* ordered Sr$_{0.25}$Ca$_{0.75}$Ag in Pmm2, neutral Sr antisite on the Ca site (Sr$_{\mathrm{Ca}}$) (site 3 of 3), 32 atoms per supercell: r2SCAN mean outward shift of the defect site's first shell of neighbours 0.048 Å, largest shift of a host atom 0.056 Å
* gallium aluminum nitride (GaAl$_2$N$_3$) in P4/nmm, neutral Ga-site vacancy (V$_{\mathrm{Ga}}$), 48 atoms per supercell: r2SCAN mean outward shift of the defect site's first shell of neighbours 0.086 Å, largest shift of a host atom 0.128 Å
* Au-Cu-In-Sn compound AuCuIn$_2$Sn$_4$ in P3m1, neutral Cu antisite on the Sn site (Cu$_{\mathrm{Sn}}$) (next to 3 Au and 3 In), 32 atoms per supercell: r2SCAN mean outward shift of the defect site's first shell of neighbours -0.298 Å, largest shift of a host atom 0.843 Å
* Sr-Mg-Rh compound SrMg$_2$Rh$_2$ in I4/mmm, neutral Rh-site vacancy (V$_{\mathrm{Rh}}$), 25 atoms per supercell: r2SCAN mean outward shift of the defect site's first shell of neighbours 0.047 Å, largest shift of a host atom 0.077 Å
* barium ytterbium rhenium oxide (Ba$_2$YbReO$_6$) in Fm$\bar{3}$m, neutral Yb-site vacancy (V$_{\mathrm{Yb}}$), 40 atoms per supercell: r2SCAN mean outward shift of the defect site's first shell of neighbours 0.089 Å, largest shift of a host atom 0.129 Å
* V4InAlC2 in P-6m2, neutral In-on-Al antisite, 32-atom cell: r2SCAN mean outward shift of the defect site's first shell of neighbours 0.022 Å, largest shift of a host atom 0.046 Å
* potassium sodium mercury telluride (KNaHgTe$_2$) in I$\bar{4}$m2, neutral K-site vacancy (V$_{\mathrm{K}}$), 25 atoms per supercell: r2SCAN mean outward shift of the defect site's first shell of neighbours 0.056 Å, largest shift of a host atom 0.110 Å
* Ta-W-Mo compound TaW$_5$Mo$_6$ in Immm, neutral Mo-site vacancy (V$_{\mathrm{Mo}}$) (next to 2 Ta and 6 W), 24 atoms per supercell: r2SCAN mean outward shift of the defect site's first shell of neighbours -0.035 Å, largest shift of a host atom 0.087 Å
* Hf-Rh-Sn compound HfRhSn in P$\bar{6}$2c, neutral Sn antisite on the Rh site (Sn$_{\mathrm{Rh}}$) (10-fold site), 36 atoms per supercell: r2SCAN mean outward shift of the defect site's first shell of neighbours 0.115 Å, largest shift of a host atom 0.243 Å
* LaMnGe in P4/nmm, neutral Ge vacancy, 24-atom cell: PBEsol mean outward shift of the defect site's first shell of neighbours -0.139 Å, largest shift of a host atom 0.139 Å
* Mg-Ag-Ga compound Mg$_6$Ag$_2$Ga in P$\bar{3}$m1, neutral Ga antisite on the Ag site (Ga$_{\mathrm{Ag}}$), 36 atoms per supercell: r2SCAN mean outward shift of the defect site's first shell of neighbours 0.012 Å, largest shift of a host atom 0.116 Å
* yttrium iridium palladium carbide (Y$_2$IrPdC) in P4/mmm, neutral Ir-site vacancy (V$_{\mathrm{Ir}}$), 40 atoms per supercell: r2SCAN mean outward shift of the defect site's first shell of neighbours -0.004 Å, largest shift of a host atom 0.132 Å